Simulation summary

With r²SCAN-D4//ωB97X-D3(BJ), we obtain for the gas-phase dissociative ionization e⁻ + AlCl2(SMe) → AlCl(SMe) + Cl⁺ + 2 e⁻ (remark: not checked against measurements) a thermodynamic energy threshold E$_{thr}$ at 0 K of 17.94 eV.